First-principles data

BaGa2O4 [C2] by HSE06 → calculated bandgap 4.8 eV
CsNa₂CuCl₄ [Cmcm, orthorhombic] by HSE06 → calculated bandgap 4.3 eV
BaIr₂BAs [I4mm, tetragonal] by r2SCAN → calculated bandgap 0.0 eV
Ba₂SnVO₆ [I4/mmm, tetragonal] by HSE06 → calculated bandgap 2.8 eV
La₄ScSb₅ [I4/mmm, tetragonal] by HSE06 → calculated bandgap 0.0 eV
Sr₇CaMn₄Fe₄O₂₄ [R3m, rhombohedral] by HSE06 → calculated bandgap 0.0 eV
Sc₆CS₅ [C2/m, monoclinic] by HSE06 → calculated bandgap 0.0 eV
LiCdPuO5 [C2/c] by HSE06 → calculated bandgap 2.8 eV
Pu2AsI2 [P-3m1] by HSE06 → calculated bandgap 0.0 eV
CeNiPaS₄ [P1̄, triclinic] by HSE06 → calculated bandgap 0.3 eV
Li₂Se₂O₇ [Pnma, orthorhombic] by HSE06 → calculated bandgap 5.3 eV
SrSn₃I₈ [R3̄m, rhombohedral] by HSE06 → calculated bandgap 2.6 eV